formula	space group	case	functional	ionization potential [eV]
SrBiZnVO6	Pnma	(100) surface	r2SCAN	7.14
Li₇BiS₂	I4/mmm, No. 139	(103)-oriented surface	r2SCAN+rVV10	2.12
Y₃CuO₆	P-1, No. 2	(1-10)-oriented surface	r2SCAN	6.10
BaNiO2	Cmcm	(010) surface, no spin	r2SCAN+rVV10	1.44
CsGaTiO₄	Pna2₁, No. 33	(100)-oriented surface	r2SCAN	5.77
Ba₂AcAlO₅	I4/mcm, No. 140	(101)-oriented surface	r2SCAN	4.45
Al₅As₃S₃	P2₁, No. 4	(10-1)-oriented surface	r2SCAN+rVV10	6.32
TlSbO3	P6322	(0001) surface	r2SCAN+rVV10	5.56
Cu₂CdGeO₄	P2/c, No. 13	(001)-oriented surface	r2SCAN	4.56
ScSbS₃	Pnma, No. 62	(001)-oriented surface	r2SCAN	6.04
BaB₃₈N₃₈	P-1, No. 2	(-111)-oriented surface	r2SCAN+rVV10	4.09
Li6WO6	R-3	(10-11) surface	PBEsol	4.98
Ca₂AlNbO₆	R-3, No. 148	(11-20)-oriented surface	r2SCAN	6.74
rhombohedral LaAlO3	R-3c	(10-14) surface	r2SCAN	6.43
BiZnO2Cl	P21/m	(100) surface	r2SCAN+rVV10	7.21
In₃GaO₆	Ia-3, No. 206	(111)-oriented surface	r2SCAN+rVV10	6.43
Ag₂CuSbS₄	I-42m, No. 121	(101)-oriented surface	r2SCAN	5.50
Ca3Ge2	R-3	(0001) surface	r2SCAN	2.67
TlLuF₆	R-3, No. 148	(11-23)-oriented surface	r2SCAN	8.51
Th₂Te₃Se	P2₁/m, No. 11	(100)-oriented surface	r2SCAN+rVV10	5.60
SrLaMgHfO5F	P21	(001) surface	r2SCAN	3.96
GaTi₂Sn₈TaO₁₆	C222, No. 21	(100)-oriented surface	r2SCAN+U	5.05
olivine-type BeAl₂O₄	-	(100)-oriented surface	r2SCAN+U	6.10
Ca₃MgZrO₆	R-3c, No. 167	(11-20)-oriented surface	r2SCAN	4.30